Calculated properties

| Formula | Case | Functional | Remark | Infrared intensity per cell for polarization perpendicular to the surface [km/mol] |
|---|---|---|---|---|
| OH-terminated α-cristobalite SiO2(101) with 4.9 single Si-OH groups per nm² | band of the rock of CH3 bonded to Si (mixed with the antisymmetric Si-C stretch of CH3 bonded to Si; motion of the slab's own bonds; the 3rd highest in wavenumber of 3 such; 2 modes per cell) at the reacting site before the step O-SiMe3* + ZrCp(NMe2)3 → O-Zr(C5H5)(NMe2)2* + SiMe3(NMe2) (earlier: SiMe3(NMe2) binds at O-H and loses NMe2 as HNMe2), 1.6 nm² cell | rev-vdW-DF2 | not checked against measurements; less sure, as it couples to atoms that were held | 0.2 |